Simulation summary

Task: estimate the DFT-PBEsol result for hexagonal Ir-In compound Ir$_{5}$In in P$\bar{6}$2m.
Answer: basal-plane resistivity scaling figure of merit (ρ$_{0λ}$) 13.35 10⁻¹⁶ Ω m², ρλ along the c-axis 9.963 10⁻¹⁶ Ω m², Poisson's ratio from the Hill-averaged bulk and shear moduli 0.304, aggregate compressional wave velocity V$_{P}$ 4.631 km s⁻¹, polycrystalline shear wave velocity 2.458 km s⁻¹ and elastic-constant Debye temperature T$_{D}$ 331.4 K

Task: estimate the DFT-r2SCAN result for tetragonal Zr-Ir-Ga compound ZrIr$_{2}$Ga in I4/mmm.
Answer: basal-plane resistivity scaling figure of merit (ρ$_{0λ}$) 66.07 10⁻¹⁶ Ω m² and ρλ along the c-axis 5.712 10⁻¹⁶ Ω m²